DFT results

| crystal | symmetry | system | theory | result | lab value |
|---|---|---|---|---|---|
| CuTe2F | P2_1, No. 4 | - | r2SCAN+rVV10 | net moment 0.0 μB per atom | - |
| Rb2Ag2Ni(CN)4 | C2/m | - | DFT-r2SCAN | net moment 0.0 μB per atom | - |
| BeFe2Te4O12 | I-42d, No. 122 | - | a learned potential, at 300 K with vibrations, on a structure that the potential relaxed and DFT didn't | volume at 300 K with vibrations by a learned potential 15.07 Å³ per atom | - |
| Y2LuAs3 | P-3m1, No. 164 | - | DFT-r2SCAN | calculated band gap 0.0 eV | - |
| Pd5Mg3O12 | Immm, No. 71 | - | DFT-r2SCAN | energy of formation -1.2 eV per atom | - |
| Gd2K3Cs3Cl12 | P1, No. 1 | - | r2SCAN+rVV10 | volume 33 Å³ per atom | - |
| MnHf | Pm-3m, No. 221 | spin-unpolarized | DFT-r2SCAN | density 12.52 g/cm³; cohesive energy 4.70 eV/atom; states at Fermi level 1.084 per eV per atom | - |
| Ni2O(OH)3 | C2/m | - | DFT-r2SCAN | volume 8 Å³ per atom | - |
| TiCo4P2 | P42/mnm | - | DFT-PBEsol | net moment 0.0 μB per atom | - |
| FeNa3P2 | Ibam, No. 72 | - | DFT-r2SCAN | density 2.44 g/cm³; cohesive energy 2.91 eV/atom | - |
| BiAg3I6 | C2/m, No. 12 | - | r2SCAN+rVV10 | volume 34 Å³ per atom | - |
| PtRhLaGeSi | P4/nmm, No. 129 | - | DFT-r2SCAN | volume 18 Å³ per atom | - |
| NbSrO2N | Ima2, No. 46 | - | r2SCAN+rVV10 | net moment 0.0 μB per atom | - |
| MoP2O7 | P21 | element: Li | r2SCAN+U | mean binding energy of Li in the voids 3.57 eV per atom; mean voltage on filling with Li 3.57 V; swelling on filling with Li 0.4 %; energy above rivals once filled with Li -24 meV per atom; mean voltage of filling it with Li 3.57 V | - |
| BaSn2P2 | P63/mmc | no spin | DFT-r2SCAN | volume 28 Å³ per atom | - |
| Cu2MgLa | P6_3/mmc, No. 194 | - | DFT-r2SCAN | volume 21 Å³ per atom | - |
| Co3LiGe2O8 | R-3m, No. 166 | - | r2SCAN+U | energy of formation -1.7 eV per atom | - |
| TiGaCu3Se4 | P-43m, No. 215 | - | DFT-HSE06 | calculated band gap 2.0 eV | - |
| Ni17La2 | R-3m, No. 166 | - | DFT-r2SCAN | net moment 0.5 μB per atom | - |
| KCoSe2 | I-42d | - | r2SCAN+rVV10 | largest atomic moment 1.76 μB; magnetisation 0.00 T; size of the spin polarisation at Fermi level 0.0 %; lead of parallel spins over the best other order -109 meV per magnetic atom | - |
| CdLiCsTe2 | I-4m2, No. 119 | - | DFT-r2SCAN | electronic permittivity by r2SCAN 5.37 | - |
| CuS | I4/mmm, No. 139 | - | DFT-PBE | density 4.53 g/cm³; energy above competing phases 202 meV/atom; cohesive energy 3.29 eV/atom; states at Fermi level 0.73 per eV per atom | CuS (P63/mmc): cohesive energy 670.2 kJ/mol (298 K); CuS (hexagonal, P63/mmc): density 4.6 g/cm³ (298 K) |
| ε-Hf3N2 | - | - | r2SCAN+rVV10 | net moment 0.0 μB per atom | - |
| VCrBa2O6 | Fm-3m, No. 225 | - | DFT-r2SCAN | net moment 0.0 μB per atom | - |
| Tl2RuBr6 | C2/m | - | DFT-r2SCAN | net moment 0.0 μB per atom | - |
| Co2Np | R3m, No. 160 | - | DFT-r2SCAN | net moment 0.0 μB per atom | - |
| PdNiO2 | R-3m, No. 166 | double counting: following, kelvin: 600 | PBEsol+DMFT at 600 K, paramagnetic | paramagnet's gap by DMFT 0.0 eV; mass enhancement by DMFT 3.0; electronic heat capacity coefficient γ by DMFT, per formula unit 28.7 mJ/(mol K²); paramagnet's largest lasting local moment along one axis by DMFT 1.1 μB; largest instantaneous local moment along one axis by DMFT 1.53 μB | - |
| Rh2YSi2 | I4/mmm, No. 139 | - | the RPA on formation and cohesion (on PBEsol's orbitals) | formation energy by the RPA -1.11 eV per atom; cohesive energy by the RPA 5.82 eV per atom | - |
| CuHoSb2 | P4/nmm, No. 129 | - | DFT-r2SCAN | density 8.71 g/cm³; energy above competing phases 6 meV/atom; states at Fermi level 0.30 per eV per atom | - |
| Co7Cu2O9 | C2/m, No. 12 | - | r2SCAN+U | energy of formation -1.1 eV per atom | - |
| GdNaK2F6 | Fm-3m, No. 225 | - | DFT-r2SCAN | shear modulus 12 GPa; Young's modulus 34 GPa | - |
| YTlSe2 | R-3m, No. 166 | gap: HSE06, wavelength: 589, thickness: 500 | r2SCAN+rVV10 with independent particles and HSE06's gap, at 589 nm | refractive index at 589 nm 2.99; birefringence at 589 nm 0.140 | - |